GaAl3P3As in Pm by HSE → computed direct band gap 2.141 eV
AuAlTiSe4 in I-4 by GGA-PBEsol → harmonic average of the effective mass of holes over crystal directions 0.618 m₀, median of the optical transition energies 2.657 eV
NbCu3 in I4/mmm by GGA-PBEsol → formation enthalpy 0.09 eV per atom
FePt5 in C2/m, +2% biaxial strain parallel to (100), zero out-of-plane strain by PET-OMat-S (machine-learned potential) → strain energy 16.96 meV per atom, mean in-plane stress σ∥ (positive = tensile) 8.547 GPa
Mn3Ga in Fm-3m by LDA (remark: not the ground state) → net magnetic moment μ 1.61 μB/atom; vs lab value: Mn3Ga (cubic D0_3, Fm-3m): saturation moment per atom 0.133 μB (film, 300 K, on V-buffered MgO, possible atomic disorder)
KBaP in F-43m by WC → median of the optical transition energies 3.393 eV
Ag8In3Sn in R3m, +2% uniaxial strain along [0001] by HSE12 → density of states within about 0.4 eV of the Fermi energy 0.293 states/eV per atom, strain energy 1.862 meV per atom, applied uniaxial stress (σ > 0 for tension) 1.581 GPa
Rb2AgLaCl6 in Fm-3m by HSE06@PBE → computed energy band gap 4.84 eV